DFT-r2SCAN run on low-density amorphous InGaZnO4 (5.24 g/cm³), O atom (bonded to 2 In and 2 Zn; 3.53 Å from the defect) at interstitial H (charge +1; as a hydroxyl; nearest metals Zn at 2.6 Å, Zn at 2.6 Å, In at 2.8 Å, In at 2.9 Å and Ga at 3.2 Å) (remark: not checked against measurements; a learned potential made the glass; without the cell's charged background, about 0.2 eV higher per unit of positive charge; with the core hole its sign may differ) finished: initial-state O 1s core-level shift (CLS) from the mean O binding energy in the defect-free film = 0.17 eV, initial-state O 1s core-level shift (CLS) from the same atom's binding energy in the pristine structure = 0.04 eV